Simulation summary

Ga1 Mg1 N1 O1 [Pca21, orthorhombic] | DFT-r2SCAN | rms displacement at 298 K (Mg, a) 0.071 Å | rms displacement at 298 K (Mg, b) 0.071 Å | rms displacement at 298 K (Mg, c) 0.076 Å | rms displacement at 298 K (Ga, a) 0.061 Å | rms displacement at 298 K (Ga, b) 0.064 Å | rms displacement at 298 K (Ga, c) 0.062 Å
Co1 Na3 O3 [P-1, triclinic] | r2SCAN+U | rms displacement at 298 K (O, a) 0.104 Å | rms displacement at 298 K (O, b) 0.105 Å | rms displacement at 298 K (O, c) 0.100 Å
Ba1 Te4 Y2 [Cmcm, orthorhombic] | r2SCAN+rVV10 | rms displacement at 298 K (Ba, a) 0.098 Å | rms displacement at 298 K (Ba, b) 0.134 Å | rms displacement at 298 K (Ba, c) 0.147 Å | rms displacement at 298 K (Y, a) 0.100 Å | rms displacement at 298 K (Y, b) 0.108 Å | rms displacement at 298 K (Y, c) 0.109 Å
Bi2 K2 Mg1 Yb1 [P-4m2, tetragonal] | r2SCAN+rVV10 | rms displacement at 298 K (K, c) 0.153 Å | rms displacement at 298 K (K, perpendicular to c) 0.173 Å | rms displacement at 298 K (Yb, c) 0.125 Å | rms displacement at 298 K (Yb, perpendicular to c) 0.114 Å | rms displacement at 298 K (Mg, c) 0.144 Å | rms displacement at 298 K (Mg, perpendicular to c) 0.123 Å
Cu2 Ga1 In1 Te4 [I-4, tetragonal] | r2SCAN+rVV10 | rms displacement at 298 K (Te, c) 0.106 Å | rms displacement at 298 K (Te, perpendicular to c) 0.106 Å
Fe2Sn(PO4)3 [R-3c] | r2SCAN+U (remark: Force constants that were fitted to randomly displaced supercells do give a clearly imaginary mode, which these waves may have missed) | rms displacement at 298 K (Fe, c) 0.069 Å | rms displacement at 298 K (Fe, perpendicular to c) 0.078 Å | rms displacement at 298 K (Sn, c) 0.075 Å | rms displacement at 298 K (Sn, perpendicular to c) 0.091 Å | rms displacement at 298 K (P, c) 0.083 Å | rms displacement at 298 K (P, perpendicular to c) 0.064 Å
Br3 Cs1 Ti1 [C2/m, monoclinic] | r2SCAN+U+rVV10 | rms displacement at 298 K (Cs, a) 0.166 Å | rms displacement at 298 K (Cs, b) 0.167 Å | rms displacement at 298 K (Cs, c) 0.209 Å | rms displacement at 298 K (Ti, a) 0.132 Å | rms displacement at 298 K (Ti, b) 0.132 Å | rms displacement at 298 K (Ti, c) 0.139 Å
Ba2GeAs2 [P21/c] | r2SCAN+rVV10 | rms displacement at 298 K (As, a) 0.104 Å | rms displacement at 298 K (As, b) 0.114 Å | rms displacement at 298 K (As, c) 0.100 Å
Al2GeO4 [Ama2] | DFT-r2SCAN | rms displacement at 298 K (O, a) 0.098 Å | rms displacement at 298 K (O, b) 0.103 Å | rms displacement at 298 K (O, c) 0.090 Å
Sc2WO6 [P42/mnm] | DFT-r2SCAN | rms displacement at 298 K (Sc, c) 0.061 Å | rms displacement at 298 K (Sc, perpendicular to c) 0.076 Å | rms displacement at 298 K (W, c) 0.052 Å | rms displacement at 298 K (W, perpendicular to c) 0.060 Å | rms displacement at 298 K (O, c) 0.070 Å | rms displacement at 298 K (O, perpendicular to c) 0.079 Å
Li2 O9 S2 V1 [I4cm, tetragonal] | r2SCAN+U | rms displacement at 298 K (O, c) 0.159 Å | rms displacement at 298 K (O, perpendicular to c) 0.122 Å
sodium octafluorotantalate [C2/c, monoclinic] | DFT-r2SCAN | rms displacement at 298 K (F, a) 0.133 Å | rms displacement at 298 K (F, b) 0.134 Å | rms displacement at 298 K (F, c) 0.142 Å